Calculated properties

Task: estimate the HSE06 ΔSCF on r²SCAN+rVV10 geometries result for a surface O atom (bonded to 2 Al, and to Al of the adsorbate; accepting an H bond from O; 0.1 Å below the adsorbate-free surface's top heavy atom) beside the adsorbed product of the step O-AlMe(OiPr)* + H2O → O-Al(OH)(OiPr)* + CH4 (earlier: AlMe2(OiPr) monomer binds at O-H and loses Me as CH4) on hydroxylated α-Al₂O₃(0001) surface with 15.3 bridging OH groups per nm² (adsorbed at a surface density of 0.73 × 10¹⁴ per cm²) (remark: its lab check passed, but had no case like this; the product may have lower forms).
Answer: O 1s binding energy (referenced to the vacuum level of the adsorbate-free surface, calibrated to one measured line) 533.80 eV and O 1s chemical shift referenced to the substrate's own O 1s line -0.36 eV

Task: estimate the HSE06 ΔSCF on r²SCAN+rVV10 geometries result for an O atom (bonded to C) of intact adsorbed Mo(CO)6 on hydroxylated m-HfO₂(-111) slab with 2.3 singly coordinated and 2.3 bridge-bonded OH groups per nm² of surface (adsorbed at a surface density of 0.76 × 10¹⁴ per cm²) (remark: its lab check passed, but had no case like this; a bond of the surface opens).
Answer: O 1s binding energy (referenced to the vacuum level of the adsorbate-free surface, calibrated to one measured line) 538.03 eV and O 1s chemical shift referenced to the substrate's own O 1s line 2.83 eV

Task: estimate the r²SCAN ΔSCF on r²SCAN+rVV10 geometries result for an O atom (in C2HO3Ru; bonded to C; one of 2 alike) of the adsorbed product of the step O-Ru(C5H5)(CO)2* + H2O → O-Ru(OH)(CO)2* + CpH (earlier: RuCpEt(CO)2 binds at O-H and loses Et as C2H6) on α-cristobalite SiO₂(101) slab with single (Q3) silanols at a coverage of 4.9 nm⁻² (adsorbed at a surface density of 0.61 × 10¹⁴ per cm²) (remark: its lab check passed, but had no case like this; the product may have lower forms).
Answer: O 1s binding energy (referenced to the vacuum level of the adsorbate-free surface, calibrated to one measured line) 540.05 eV, O 1s chemical shift referenced to the substrate's own O 1s line 2.08 eV, initial-state contribution to the O 1s core-level shift relative to the substrate peak 2.47 eV and relaxation contribution to the O 1s chemical shift with respect to the substrate peak -0.39 eV

Q: What does LAK ΔSCF on r²SCAN geometries give for an O atom (bonded to 1 Nb at 1.80 Å and 1 Ti at 1.97 Å with an angle of 122°; bonded to the added Nb; 1.9 Å into the monoclinic HfO2(010) from the electrode's outer plane) at Nb on Hf's site (2.9 Å into the monoclinic HfO2(010) from the electrode's outer plane) in a stack of TiN(001)/monoclinic HfO₂(010)/TiN(001) capacitor with excess oxygen (3.7 atoms/nm²) (remark: atoms' shifts narrowly missed their lab check; one small model of the interface; the oxide's binding energies are probably too high)?
A: The Fermi-level-referenced O 1s binding energy (calibrated with one measured line) is 530.49 eV.

Task: estimate the r²SCAN ΔSCF on r²SCAN+rVV10 geometries result for a surface O atom (bonded to Ga, and to Ta of the adsorbate; 0.3 Å above the adsorbate-free surface's top heavy atom) beside the adsorbed product of the step O-TaCl4* + H2O → O-TaCl3(OH)* + HCl (earlier: TaCl5 binds at O-H and loses Cl as HCl) on amorphous InGaZnO₄ with 6.9 OH groups/nm² (adsorbed at a surface density of 0.86 × 10¹⁴ per cm²) (remark: its lab check passed, but had no case like this; one small patch, and a learned potential made the glass; the surface is metastable, as it has a lower form; the product may have lower forms).
Answer: O 1s binding energy (referenced to the vacuum level of the adsorbate-free surface, calibrated to one measured line) 536.23 eV, O 1s chemical shift referenced to the substrate's own O 1s line 1.68 eV, initial-state contribution to the O 1s core-level shift relative to the substrate peak 1.25 eV and relaxation contribution to the O 1s chemical shift with respect to the substrate peak 0.43 eV